Calculated properties

| Compound | Space group | Case | Method | Remark | Result |
|---|---|---|---|---|---|
| Al₂GaInSb₄ | P3m1, #156 | Cd(In), 1 in 4 | DFT (PBEsol) | - | calculated E_LUMO − E_HOMO 0.000 eV |
| CoTiSi | Pnma, #62 | - | DFT (PBEsol) | doubtful: it includes the strain energy of another functional's geometry | E_f -0.9 eV atom⁻¹ |
| TaTiGe₂Si₂ | F222, #22 | - | DFT (PBE) | - | N(E) within ~0.2 eV of E_F 0.285 states/eV per atom |
| Co₄Fe₃MnB₄ | Amm2, #38 | - | DFT (PBEsol) | - | V/N 8 A^3/atom |